DFT results

Calculations on Cr3B2 in P4/mbm with DFT-r2SCAN yield a plasma frequency of 2.57 eV, a rms Fermi velocity of 1.85 ×10⁵ m/s, a resistivity times mean free path of 15.3 ×10⁻¹⁶ Ω m², a lowest plasma frequency of 2.44 eV, a highest plasma frequency of 2.80 eV and a resistivity times mean free path along best axis of 13.2 ×10⁻¹⁶ Ω m². With r2SCAN+rVV10, we obtain for C13H6S12 in P-1, triclinic an electron mass (at 4° from a) of 1.1 m_e and an electron mass (at 4° from the normal to the ac plane) of 9.8 m_e.